Benchmark for NH4VBP2O8(OH) (P21/c)

Density: calculated: r²SCAN+U 2.57 g/cm³ | expt.: 2.579 g/cm³ (monoclinic, single crystal, calculated from X-ray cell)